DFT results

With PBE+D3(BJ), we obtain for ZrSn₃Se₈ (space group P3̄m1) (+3% uniaxial strain along [1-100], other dimensions held) a strain energy of 5.908 meV per atom and an axial stress under uniaxial loading (tensile positive) of 2.610 GPa. With GGA-PBEsol, we obtain for ordered Ga₀.₅Al₀.₅N (space group Pm) (+0.75% biaxial strain in the (100) plane) a strain energy of 1.698 meV per atom and an average in-plane stress (tensile positive) of 4.165 GPa. Calculations on ordered InTe₀.₂₅Se₀.₂₅S₀.₅ (space group R3m) (+1.12% shear strain between [1-100] and [0001]) with SevenNet-0+D3(BJ) (machine-learned potential) yield a strain energy of -0.229 meV per atom and a shearing stress (τ) of -0.031 GPa. Calculations on TiTaNbC₃ (space group I4mm) (-0.5% uniaxial strain along [110]) with MACE-MPA-0 (machine-learned potential) yield a strain energy of 0.536 meV per atom and an axial stress under uniaxial loading (tensile positive) of -3.163 GPa.